Simulation summary

compound & space group & functional & theoretical band gap [eV] \\
\hline
TiLi$_{8}$GeO$_{8}$ & #38 & PBE & 4.46 \\